Simulation summary

Ga8Se5S3 (Cm), sheet, 1 layer by HSE06@PBE (remark: doubtful) -> E_vac − E_CBM 3.48 eV